Simulation summary

At the BLYP level, rubidium sodium cadmium telluride (RbNaCdTe2) (I-4m2) (remark: doubtful: it includes the strain energy of another functional's geometry) shows a formation energy of -0.88 eV/atom.
At the r2SCAN+D3(BJ)-ATM level, K2LiScI3Br3 (Cm) (remark: doubtful: it includes the strain energy of another functional's geometry) shows a formation energy of -1.92 eV/atom.
According to TM, francium copper silver oxide (Fr2CuAgO4) (Amm2) has a formation energy of -0.82 eV/atom.
According to PET-OMat-S (machine-learned potential), PtSeTe (C2/m) has a formation energy of -0.39 eV/atom.
According to SOGGA11, Cd3HgSTe3 (P3m1) has a formation energy of -0.45 eV/atom.
According to LDA, BiBr3Cl3CsHg (P1) (remark: doubtful: it includes the strain energy of another functional's geometry) has a formation energy of -1.20 eV/atom.
At the PET-OMAD-S (machine-learned potential) level, rubidium potassium gold arsenide (RbKAuAs) (Ama2) shows a formation energy of -0.46 eV/atom.
At the PBEsol level, Al5N3P2 (R3m) shows a formation energy of -0.79 eV/atom.
According to rVV10, Ge2S5TeZr (Cm) has a formation energy of -0.62 eV/atom.
According to SCAN, strontium silver oxide (SrAg2O2) (P-3m1) has a formation energy of -1.20 eV/atom.
According to PBEsol, Ni3Ga2Zn (P-3m1) has a formation energy of -0.39 eV/atom.
According to PBEsol, beryllium mercury zinc oxide (Be2HgZn3O6) (P3m1) has a formation energy of -1.54 eV/atom.
According to PBEsol, scandium tungsten nitride (Sc2WN4) (Fddd) has a formation energy of -1.22 eV/atom.
At the HSE06 level, CGaOY (P63mc) shows a formation energy of -1.45 eV/atom.
At the HSE06 level, the Ta-W-Mo compound TaW2Mo2 (I4/mmm) (remark: doubtful: it includes the strain energy of another functional's geometry) shows a formation energy of -0.09 eV/atom.
According to PBEsol, the Zr-Fe-Ni compound Zr8Fe3Ni (P422) has a formation energy of -0.21 eV/atom.